Q: What does GGA-PBE give for BaSrOI2 [Ima2]?
A: The average bond length from Ba to its 2 closest atoms is 2.569 Å.